{"compound": "slab of Si(100)-(2×1) with each dimer atom capped by one H and 0.8 caps per nm² subsequently exchanged for I", "system": "recoil ejection of I from the surface, one trajectory with 4.331 eV imparted along the outward normal to the topmost atom, I, held to the surface by 1 I-Si bond, 1.18 nm² surface cell at 0 K", "method": "r²SCAN molecular dynamics", "strongest attractive force pulling the iodine atom back towards the surface [eV/Å]": 1.94, "height gained by the iodine atom at the force maximum [Å]": 0.91, "angle between the flight direction and the surface normal as the I comes clear [degrees]": 20, "kinetic energy of the outgoing iodine atom transverse to the surface normal as it comes free [eV]": 0.08, "kinetic energy E_k of the slab as the iodine atom comes free of the surface [eV]": 0.46, "greatest atomic displacement in the substrate at the instant the recoiling I escapes [Å]": 0.29}